Simulation summary

| formula | system | functional | remark | result |
|---|---|---|---|---|
| gas-phase reaction TiCl3(NHMe) → TiHCl3 + HN=CH2 | - | ωB97M-V//PBE0-D3(BJ) | not checked against measurements | reaction enthalpy change, ΔH_rxn (298 K) 228.6 kJ/mol; Gibbs free energy of reaction at 298 K and 1 bar 183 kJ/mol; Gibbs free energy of reaction at 500 K and 1 bar 151 kJ/mol; Gibbs free energy of reaction at 700 K and 1 bar 119 kJ/mol |
| the gas-phase reaction ZnMe2 + HF → ZnMeF + CH4 | - | CCSD(T)//PBE0-D3(BJ) | not checked against measurements | reaction enthalpy change, ΔH_rxn (298 K) -95.7 kJ/mol |
| the gas-phase reaction W((CH3)3CN)2(N(CH3)2)2 → W((CH3)3CN)(N(CH3)2)2 + (CH3)3CN | - | optB88-vdW//PBE0-D3(BJ) | not checked against measurements; a species has a lower, rearranged form | molar enthalpy of reaction at 298 K 524.0 kJ/mol |
| the gas-phase reaction Ir(Me-amd)(CO)2 + NH3 → Ir(NH2)(CO)2 + HMe-amd | Me-amd: N,N'-dimethylacetamidinato | CCSD(T)//PBE0-D3(BJ) | not checked against measurements | reaction enthalpy change, ΔH_rxn (298 K) 126.0 kJ/mol |